Simulation summary

Compound	Method	Remark	Result
a-Hf<sub>18.18</sub>Si<sub>18.18</sub>N<sub>18.18</sub>O<sub>45.45</sub>	DFT-r2SCAN	a learned potential made the glass	low-frequency dielectric constant 11.96; high-frequency dielectric constant 3.82
Fe<sub>66</sub>Co<sub>14</sub>P<sub>10</sub>W<sub>10</sub> metallic glass	DFT-r2SCAN	a learned potential made the glass	density (d) 9.096 g cm⁻³; mean coordination number 12.545; bond length averaged over all bonds 2.592 angstrom; per-atom formation energy 0.061 eV per atom